DFT results

| crystal | space group | system | functional | result |
|---|---|---|---|---|
| alpha-B₂Mo | #191 | neutral B vacancy, 24-atom supercell, Mo-rich conditions | DFT-PBEsol | defect formation energy -0.80 eV |
| lanthanum nickel platinum germanide (La₂Ni₃PtGe₄) | #115 | - | DFT (LDA) | DOS near E_F (about ±0.4 eV) 0.628 states/eV per atom |
| Ni3In | Pm-3m | Sn substituting for In, 1 in 8 | r²SCAN-L | DOS near E_F (about ±0.4 eV) 0.902 states/eV per atom; spin polarization near the Fermi level -33.79 %; M_tot per cell 5.474 μB; maximum spin magnetic moment on a single atom 0.268 μB |
| MgHf4N5 | I4/m | (100) surface, 10.6 Å film | DFT-PBEsol | theoretical energy gap 0.00 eV |